Simulation summary

With DFT (r2SCAN), we obtain for rhombohedral Li$_{3}$O [R-3c] a bulk elastic modulus of 14 GPa.
With hybrid DFT (HSE06), we obtain for HgZn2Te3 [Cc] a theoretical min. direct gap of 1.44 eV.
With HSE06+D3, we obtain for trigonal W$_{15}$Te$_{6}$Se$_{10}$S$_{14}$ [P3] a theoretical min. direct gap of 1.13 eV, a theoretical band gap with SOC of 0.89 eV, a density of 9.09 g/cm³ and an energy above the lowest-energy combination of other phases of 47 meV/atom.
Calculations on tetragonal AuI [P4/nmm] with optB86b-vdW yield a net magnetic moment μ of 0.00 μB per atom.